Simulation summary

According to r²SCAN on r²SCAN+rVV10 geometries, a surface Si atom (bonded to 4 Ti, and to Si of the adsorbate; 0.1 Å above the adsorbate-free surface's top heavy atom) beside reacted SiHMe3 (split into C3H9Si (on Si and Ti) and H (on Si and Ti)) on pristine (001) facet of C54-type TiSi₂ (coverage 0.64 per nm²) (remark: the thin slab distorts; the surface is metastable, as it has a lower form; other products may be lower) has a net Bader charge of the silicon atom in the ground state of -0.49 e and a q_Bader(Si) with the core hole (hole charge included) of -1.23 e.
At the HSE06-D3(BJ)//r²SCAN+rVV10 level, an inhibitor layer of butanethiol (bound by BuSH + OH* → C4H9S* + H2O) on wurtzite CoO(0001) with 5.7 bridging OH per nm² (a model of native cobalt oxide) (1.40 nm² cell) (remark: r2SCAN+rVV10 missed its lab check on layers' densities and losses) shows a saturation uptake per unit area, until sites run out or further molecules gain over 1.0 eV less than the first of 5.7 molecules per nm².
At the DD-r²SCAN level, the point defect Irᵢ in 4H-SiC (net spin 1 μB at charge +2 and 0 μB at charge +1, in a metastable form at charge +2) (remark: one charge is never the lowest (negative U)) shows an E(+2/+1) - E_VBM of 0.45 eV and an E_CBM - E(+2/+1) of 3.05 eV.
According to DFT (PBEsol), a random distribution of B on the Si sublattice of NiSi₂ in Fm3̄m (2.9 per 100 lattice sites, or 4% of the Si sites) has a typical spacing from one boron atom to the closest other boron atom of 3.62 Å, a typical nearest-neighbor distance from B to Ni of 2.22 Å, a typical nearest-neighbor distance from B to Si of 2.57 Å, a typical spacing from one nickel atom to the closest other nickel atom of 3.76 Å, a typical nearest-neighbor distance from Ni to Si of 2.32 Å and a typical spacing from one silicon atom to the closest other silicon atom of 2.65 Å.